Simulation summary

Crystal	Case	Method	Remark	Shortest Rh–Rh bond [Å]	Longest Rh–Rh bond length [Å]	Rh–W bond length to the adsorbate [Å]
bare Rh(111)	surface Rh atom (bonded to 9 Rh, and to W of the adsorbate; 0.2 Å above the adsorbate-free surface's top heavy atom) beside the adsorbed product of the step WF5* → WF4* + F* (earlier: WF6 dissociates at its bond to F), coverage 1.01 per nm²	r2SCAN+rVV10	the product may have lower forms	2.68	2.82	2.25